DFT results

* calcium-doped HfO$_2$ in the polar Pca2_1 phase, Ca on 3.12% of cation sites with compensating V_O on 1.56% of O sites, (001) film, in-plane biaxial strain +2%, a single quasi-random Hf$_{31}$CaO$_{63}$ configuration, best (lowest) unconstrained path found for reversing P in 32 f.u.: HSE06 on r2SCAN+rVV10 geometries calculated band gap (at the transition state) 5.38 eV
* rock-salt MgO with 4 Be for Mg in 16 formula units, one quasi-random cell, (001) film clamped to the lattice of TiN, space group P1: DD-PBE0 on r2SCAN+rVV10 geometries (remark: not checked against measurements) calculated band gap 7.74 eV
* parallel-stacked HfSe$_2$ (top)/GaSe (bottom) bilayer in the AbbA BcA configuration, site order bottom to top, uppercase = anion, coherently strained layers: HSE06 on r2SCAN+rVV10 geometries (remark: not checked against measurements) calculated band gap 1.28 eV
* scandium-doped HfO$_2$ in the polar Pca2_1 phase, Sc on 6.25% of cation sites with compensating V_O on 1.56% of O sites, film orientation (111), 0% biaxial strain, Hf$_{30}$Sc$_2$O$_{63}$ simulation cell, one quasi-random structure: HSE06 on r2SCAN+rVV10 geometries (remark: not checked against measurements) calculated band gap (counting any defect levels) 5.06 eV